H_i in RuAl (Pm-3m, no. 221) was studied in r²SCAN (remark: not checked against measurements), where its formation energy relative to that of H's most stable site (extreme Ru-rich limit, where a native defect costs no energy) equals 0.00 eV, its formation energy relative to that of H's most stable site (extreme Al-rich limit, where a native defect costs no energy) equals 0.00 eV and its formation energy relative to that of H's most stable site (chemical potentials midway between their two extremes) equals 0.00 eV.
Substitutional H (H_Si) in the off-centre configuration in WSi2 (I4/mmm, no. 139) was studied in r²SCAN (remark: not checked against measurements), where its formation energy relative to that of H's most stable site (extreme W-rich limit, where a native defect costs no energy) equals 0.00 eV, its formation energy relative to that of H's most stable site (extreme Si-rich limit, where a native defect costs no energy) equals 2.05 eV and its formation energy relative to that of H's most stable site (chemical potentials midway between their two extremes) equals 0.00 eV.
Substitutional H (H_Cu) in the off-centre configuration in CuAl2 (I4/mcm, no. 140) was studied in RPBE (remark: not checked against measurements), where its formation energy relative to that of H's most stable site (extreme Cu-rich limit, where a native defect costs no energy) equals 1.28 eV, its formation energy relative to that of H's most stable site (extreme Al-rich limit, where a native defect costs no energy) equals 0.52 eV and its formation energy relative to that of H's most stable site (chemical potentials midway between their two extremes) equals 0.90 eV.
Within RPBE, substitutional H (H_Al) in the off-centre configuration in Ni2Al3 (P-3m1, no. 164) (2d Wyckoff site of Al) (remark: not checked against measurements) is found to have a formation energy relative to that of H's most stable site (extreme Ni-rich limit, where a native defect costs no energy) of 1.64 eV, a formation energy relative to that of H's most stable site (extreme Al-rich limit, where a native defect costs no energy) of 2.24 eV and a formation energy relative to that of H's most stable site (chemical potentials midway between their two extremes) of 1.94 eV.